Computed values

MS-B86bl run on BeH2O2 (space group P2_12_12_1), P atom occupying an O lattice site (site 2 of 2), 1 out of 16 (remark: doubtful) finished: computed maximum gap around the Fermi energy = 2.463 eV
HSE12 run on GaS2SbTe (space group Cc), Se atom occupying a Te lattice site, 1 out of 6 finished: computed maximum gap around the Fermi energy = 2.044 eV, computed highest occupied to lowest unoccupied eigenvalue gap = 2.044 eV